DFT results

O6 Si2 Sn1 (#5), neutral antisite Si on the Sn sublattice, vs. pure elements, 36 atoms/cell by PBE => E_form -4.2 eV
C3 Ge2 Si5 (#8), neutral antisite Ge on the Si sublattice (site 3 of 3), vs. pure elements, 30 atoms/cell by PBE+D3(BJ) (remark: doubtful: it includes the strain energy of another functional's geometry) => E_form 0.8 eV